| crystal | symmetry | case | functional | lowest optical phonon at the zone centre (negative if imaginary) [cm⁻¹] |
|---|---|---|---|---|
| monoclinic C6N4 | P21/c, monoclinic | P = 0.5 GPa | HSE06+D3(BJ) | 38.07 |
| orthorhombic Zr2CaSeO8 | Cmmm, orthorhombic | - | HISS | 106.5 |